First-principles data

The (111) surface of Ba2SmReO6 (space group Fm-3m) (ending in half a plane of Sm over Ba) was studied in DFT (r2SCAN), where its change in distance of the outermost Sm atoms from the slab midplane on relaxation equals -0.15 angstrom.